We ran PBE on ZrTaSiGe (space group Pmn2_1) and found that its formation energy is -0.35 eV per atom.